DFT results

| compound | symmetry | case | theory | remark | result |
|---|---|---|---|---|---|
| GeIr2O7 | P42/mnm | - | r2SCAN+rVV10 | - | heat of formation -1.1 eV atom⁻¹ |
| MnFeO3 | R3 | (10-14) surface | DFT-r2SCAN | - | E_surf 1.1 J m⁻² |
| Ti7VRu16Ge8 | Fm-3m | - | DFT-r2SCAN | - | mean atomic volume 14 A^3/atom |
| BeGe2Sb2 | C2/m | - | DFT-r2SCAN | - | calculated band gap E_g 0.0 eV |
| Y6O6Te2ClF | R3m | - | r2SCAN+rVV10 | - | incompressibility 73 GPa |
| MnIn2AlO6 | P-6m2 | - | DFT-HSE06 | - | calculated direct band gap 2.59 eV |
| BaNi6Cr6GeO18(11-20) surface | R-3 | - | DFT-r2SCAN | may be polar | E_surf 1.7 J m⁻² |
| Au2RuSe3 | P63/mmc | - | r2SCAN+rVV10 | - | calculated band gap E_g 0.0 eV |